r²SCAN+U predicts that Fe<sub>2</sub>CoBa<sub>2</sub>O<sub>7</sub> [P-42<sub>1</sub>m] has a bulk modulus B<sub>0</sub> of 82 GPa.

r2SCAN meta-GGA gives paracelsian-type Ga<sub>2</sub>SrSi<sub>2</sub>O<sub>8</sub> a bulk modulus B<sub>0</sub> of 77 GPa.

r2SCAN meta-GGA gives ScMgNH<sub>2</sub> [P3m1] a bulk modulus B<sub>0</sub> of 112 GPa.

r2SCAN meta-GGA gives GeI<sub>2</sub> [Fd-3m] a bulk modulus B<sub>0</sub> of 16 GPa.

r2SCAN meta-GGA gives GaScO<sub>2</sub> [R-3m] a bulk modulus B<sub>0</sub> of 125 GPa.

r²SCAN+rVV10 predicts that Zr<sub>2</sub>CsF<sub>9</sub> [I-42m] has a bulk modulus B<sub>0</sub> of 20 GPa.

r²SCAN+rVV10 gives In<sub>2</sub>PbTe<sub>4</sub> [P4/nbm] a bulk modulus B<sub>0</sub> of 30 GPa.

r2SCAN meta-GGA predicts that Al<sub>4</sub>ZnCo<sub>2</sub>Mn [R-3m] has a bulk modulus B<sub>0</sub> of 139 GPa.

r2SCAN meta-GGA predicts that Ni<sub>2</sub>ScGe<sub>2</sub> [I4/mmm] has a bulk modulus B<sub>0</sub> of 135 GPa.

In experiments on AgGaS2 (chalcopyrite, I-42d), the bulk modulus is 60 GPa. r2SCAN meta-GGA gives AgGaS2 [R-3m] a bulk modulus B<sub>0</sub> of 86 GPa.

Measurements on AlSb (F-43m) find a bulk modulus of 58.2 GPa (zincblende). r2SCAN meta-GGA gives zinc blende AlSb a bulk modulus B<sub>0</sub> of 56 GPa.

r2SCAN meta-GGA predicts that PdRh<sub>2</sub>Nb [R-3m] has a bulk modulus B<sub>0</sub> of 248 GPa.

r2SCAN meta-GGA gives GaZn<sub>3</sub>N<sub>3</sub> [P2/m] a bulk modulus B<sub>0</sub> of 159 GPa.

GGA-PBEsol predicts that Fe<sub>4</sub>BaAs<sub>4</sub> [P4/mmm] has a bulk modulus B<sub>0</sub> of 87 GPa.

r2SCAN meta-GGA predicts that MgSc2S4 [Fd-3m] has a bulk modulus B<sub>0</sub> of 76 GPa.

r2SCAN meta-GGA predicts that MgHfTa2N4 [Pmma] has a bulk modulus B<sub>0</sub> of 293 GPa.

r2SCAN meta-GGA gives HfMnN<sub>2</sub> [P3m1] a bulk modulus B<sub>0</sub> of 184 GPa.

r2SCAN meta-GGA gives BeCrV<sub>5</sub>Nb<sub>2</sub>B<sub>4</sub> [P4/mcc] a bulk modulus B<sub>0</sub> of 235 GPa.

r2SCAN meta-GGA gives Co<sub>2</sub>Fe<sub>3</sub>Y [P6/mmm] a bulk modulus B<sub>0</sub> of 137 GPa.

r2SCAN meta-GGA predicts that ZrMgS<sub>3</sub> [R-3] has a bulk modulus B<sub>0</sub> of 78 GPa.

r2SCAN meta-GGA predicts that Cu<sub>7</sub>O<sub>7</sub>AsF<sub>5</sub> [Fdd2] has a bulk modulus B<sub>0</sub> of 122 GPa.

r2SCAN meta-GGA gives SnRa<sub>2</sub> [Pnma] a bulk modulus B<sub>0</sub> of 20 GPa.

r²SCAN+rVV10 predicts that Y<sub>2</sub>CaTe<sub>4</sub> [C2/m] has a bulk modulus B<sub>0</sub> of 32 GPa.

r²SCAN+U predicts that Mo<sub>3</sub>LaBa<sub>3</sub>O<sub>12</sub> [P-1] has a bulk modulus B<sub>0</sub> of 115 GPa.